When the Au_Si-Liᵢ associate in silicon (charge 0, spin 1, about C3v symmetry, nucleus: Au with 4 Si at 2.36 to 2.45 Å and 1 Li at 2.48 Å, part of the defect and with the most spin) is calculated with hybrid DFT (HSE06) (remark: transition-metal guests' couplings missed their lab check; the ground state is unsure; the orbital term is left out, and may be large), the isotropic HFCC of gold-197 is -32.6 MHz and the dipolar part T of the ¹⁹⁷Au hyperfine coupling (A∥ = a_iso + 2T) is -8.48 MHz.